DFT results

LAK run on interstitial H in a stack of monoclinic HfO2(010) between TiN(001) electrodes, 3.1 Å inside the electrode from interface 1, 9.4×10¹³ per cm² (remark: one site in one model; not checked against measurements) finished: formation energy at the electrode's Fermi level (against H2 molecules) = 2.46 eV